Calculated properties

At the DFT (r2SCAN) level, TlCuPTeSe$_{2}$ in No. 14 shows an atomic volume of 28 Å³/atom.
According to DFT (r2SCAN), CuGaSeS in No. 24 has a formation enthalpy of -0.6 eV per atom.